Calculated properties

When chalcopyrite GaCuTe2 is calculated with r²SCAN, the crystal density is 5.90 g/cm³, the E_hull (compound itself excluded from the hull) is -36 meV/atom and the cohesive energy (E_coh) is 3.16 eV per atom. Experimentally, it has a density of 5.99 g/cm³ (chalcopyrite) and a cohesive energy of 3.239 eV per atom (heat of atomization).